{"formula": "(111)-oriented polar orthorhombic ZrO₂ (space group Pca2_1) between short-circuited (0001)-oriented ruthenium electrodes", "case": "6 cation planes thick, hcp Ru strained to fit the film, abrupt single-domain model, polarization counted from cubic fluorite, polarized from bottom to top, with one O vacancy just above cation plane 4 from the bottom (by its place in the cubic fluorite), on a site that is fourfold in the bulk, one per 46 Å², neutral cell", "xc": "PBEsol on r²SCAN+rVV10 geometries", "remark": "not checked against measurements", "uncorrected E_vac relative to O₂ at 0 K [eV]": 5.87}
{"formula": "a shorted capacitor of polar (Pca21) Hf0.5Zr0.5O2 (111) between Pt(111) electrodes", "case": "6 cation planes thick, ordered alloy, fcc Pt strained to fit the film, abrupt single-domain model, polarization counted from cubic fluorite, polarized from bottom to top, with one O vacancy just above cation plane 5 from the bottom (by its place in the cubic fluorite), on a site that is fourfold in the bulk, one per 45 Å², neutral cell", "xc": "LDA on r²SCAN+rVV10 geometries", "remark": "not checked against measurements; an electrode reconstructed", "uncorrected E_vac relative to O₂ at 0 K [eV]": 5.61}
{"formula": "short-circuited RuAl(110)/wurtzite AlN(0001)/RuAl(110) capacitor", "case": "8 cation planes thick, CsCl-type RuAl strained to fit the film, abrupt single-domain model, polarized from bottom to top, with one N vacancy in the outermost layer at the bottom interface, one per 83 Å², neutral cell", "xc": "PBEsol on r²SCAN+rVV10 geometries", "remark": "not checked against measurements; the electrode is strained by up to 6.2%; an electrode reconstructed", "uncorrected E_vac relative to N₂ at 0 K [eV]": 2.12}
{"formula": "Mo(110)/wz-Al₀.₆₇Sc₀.₃₃N(0001)/Mo(110) heterostructure under short-circuit conditions", "case": "8 cation planes thick, ordered alloy with zigzag chains of the rarer cation, bcc Mo strained to fit the film, abrupt single-domain model, polarized from bottom to top, with one N vacancy in the layer of cation plane 4 from the bottom, one per 83 Å², neutral cell", "xc": "PBEsol on r²SCAN+rVV10 geometries", "remark": "not checked against measurements", "uncorrected E_vac relative to N₂ at 0 K [eV]": 4.29}